DFT results

Calculations on the (110) face of tetragonal CuMg3Sc4 (P4/mmm, No. 123) with r²SCAN yield a surface energy σ of 1.2 J/m^2.
Calculations on the (010) face of orthorhombic CoFe2B2 (Cmmm, No. 65) with r²SCAN yield a surface energy σ of 2.7 J/m^2.
With r²SCAN, we obtain for the (31-1) face of monoclinic Zr5N2 (C2/c, No. 15) a surface energy σ of 2.1 J/m^2.
With r²SCAN, we obtain for the (012) face of monoclinic Ti2GeSi (P2_1/m, No. 11) a surface energy σ of 1.4 J/m^2.
Calculations on the (211) surface of NiPd3 (Pm-3m) with r²SCAN yield a surface energy σ of 1.7 J/m^2.
With r²SCAN, we obtain for the (22-43) face of rhombohedral HgTi11B24 (R-3m, No. 166) a surface energy σ of 2.6 J/m^2.
With r²SCAN, we obtain for the (001) face of orthorhombic Ga5Pd5Y2 (Pmmm, No. 47) a surface energy σ of 1.2 J/m^2.
With r2SCAN+rVV10, we obtain for the (110) face of orthorhombic Ta2TiC (Cmmm, No. 65) a surface energy σ of 3.0 J/m^2.